First-principles data

MgSn<sub>4</sub>Te<sub>5</sub> (#166), (11-20) surface, 6.6 Å thick film; DFT-HSE06; calculated band-gap energy: 0.28 eV
Zr<sub>2</sub>Ru<sub>3</sub>PdSi<sub>3</sub> (#38), (010) surface, 21.7 Å thick film; r2SCAN+D3(BJ); calculated band-gap energy: 0.00 eV
IrSbS (Pca21); DFT-r2SCAN; calculated band-gap energy: 1.29 eV
MnRhCoZn (F-43m), (110) surface, 8.2 Å film; DFT-PBEsol (remark: doubtful); calculated band-gap energy: 0.00 eV
YbAu<sub>2</sub>Si<sub>2</sub>, (100) slab, thickness of about 11 Å, with substitution of the outermost Au by Ni; DFT-HSE06; calculated band-gap energy: 0.00 eV
Ti<sub>2</sub>InN (#160), (11-20) surface, 9.1 Å thick film; HISS; calculated band-gap energy: 0.00 eV; vs expt.: bulk Ti2InN (Cr2AlC type, P63/mmc): band gap = 0 eV (a metal, no gap)
GdCuAl<sub>4</sub>Ge<sub>2</sub> (#12); DFT-HSE06; calculated band-gap energy: 0.00 eV
Fe<sub>2</sub>NiPt (#123); WC; calculated band-gap energy: 0.00 eV
CoNi<sub>2</sub>Al<sub>4</sub> (#166), (0001) surface, 19.4 Å thick film; vdW-DF-cx; calculated band-gap energy: 0.00 eV
DyCuSi (P63/mmc); DFT-HSE06; calculated band-gap energy: 0.00 eV
Fe5Al2 (R-3m), (0001) surface, 11.6 Å film; DFT-PBEsol; calculated band-gap energy: 0.00 eV
RbIF, (101) slab, approximately 8 Å thick, indexed in the ordered unit cell, with Cs on the outermost Rb sites; HLE17; calculated band-gap energy: 2.09 eV
double perovskite La2NiRuO6, (010) slab, 5.6 Å thin film; DFT-HSE06 (remark: doubtful: the run may have ended in a false, metastable or unconverged electronic or spin state); calculated band-gap energy: 2.20 eV
Cs<sub>2</sub>HgClBr<sub>3</sub> (#71), (100) surface, 10.9 Å thick film; HISS+SOC; calculated band-gap energy: 2.65 eV
Y<sub>2</sub>Pt<sub>3</sub>Cu (#194), (10-10) surface, 4.7 Å thick film; HISS; calculated band-gap energy: 0.00 eV
TlCuBiCl<sub>6</sub> (#5), (100) surface, 10.4 Å thick film; DFT-HSE06; calculated band-gap energy: 2.09 eV
Hf<sub>2</sub>ZrW<sub>3</sub>N<sub>6</sub> (#143); DFT-HSE06; calculated band-gap energy: 0.00 eV
Ca<sub>4</sub>Cu<sub>3</sub>AgTe<sub>4</sub>F<sub>4</sub> (#121); DFT-HSE06; calculated band-gap energy: 2.56 eV
LiCaBi (#62), (100) surface, 11.5 Å thick film; HSEsol; calculated band-gap energy: 0.86 eV
Sc<sub>2</sub>SnGeSb<sub>2</sub>Te<sub>8</sub> (#6); DFT-HSE06; calculated band-gap energy: 0.68 eV
Cu<sub>2</sub>ZnAl<sub>2</sub> (#59); HISS; calculated band-gap energy: 0.00 eV
V2AlC (R3m), (11-20) surface, 8.6 Å film; DFT-HSE06; calculated band-gap energy: 0.00 eV; vs expt.: bulk V2AlC (MAX phase): band gap = 0 eV (metallic, no gap)
La4RuAu3 (Pmm2); DFT-HSE06; calculated band-gap energy: 0.00 eV
AcLaS<sub>4</sub> (#8), (010) surface, 12.9 Å thick film; v2-sregTM; calculated band-gap energy: 1.93 eV